r²SCAN+rVV10 on rescaled rev-vdW-DF2 geometries predicts that subsurface interstitial N under the Si-terminated C49-TiSi2(021) surface (axes a < c < b, the most weakly bound atom of an adsorbed layer of 4.9 N atoms/nm² (4 per cell), with the others left on the surface, most stable site up to 2.37 Å deep) (remark: the same calculation in rev-vdW-DF2 missed its lab check on pure metals; the real surface would probably be partly covered by its own adatoms) has an energy with respect to surface-adsorbed N of 0.88 eV. BEEF-vdW on rescaled rev-vdW-DF2 geometries predicts that N at a subsurface interstitial site of the Ni/Si-terminated NiSi(010) surface (axes b < a < c, the most weakly bound atom of an adsorbed layer of 10.4 N atoms/nm² (6 per cell), with the others left on the surface, most stable site up to 2.15 Å deep) (remark: the same calculation in rev-vdW-DF2 missed its lab check on pure metals; a host atom moved far off its site; metastable, as a structure with a displaced host atom lies lower) has an energy with respect to surface-adsorbed N of 0.83 eV. BEEF-vdW on rescaled rev-vdW-DF2 geometries gives atomic nitrogen incorporated interstitially just below the Al-terminated (110) facet of Al3Ti (the most weakly bound atom of an adsorbed layer of 10.0 N atoms/nm² (7 per cell), with the others left on the surface, most stable site 2.15 to 5 Å deep) (remark: the same calculation in rev-vdW-DF2 missed its lab check on pure metals; the layer reconstructs the surface, and other reconstructions may be lower; a whole plane shifted sideways, so it may depend on the slab's size; reference state: metastable, as a structure with a displaced host atom lies over 1 eV lower) an energy with respect to surface-adsorbed N of 0.11 eV.